Simulation summary

Q: What does LAK on r2SCAN geometries give for bulk AlN (P63mc) in which bismuth occupies 2.78% of the nitrogen positions (impurity density 1.3×10²¹ cm⁻³) (periodic array of neutral dopants, at the undoped r2SCAN lattice, no spin-orbit coupling) (remark: the same calculation in HSE06 missed its lab check; other states lie between the host-like edges)?
A: The theoretical doping-induced change in the separation of the host-like conduction and valence band edges is -0.002 eV.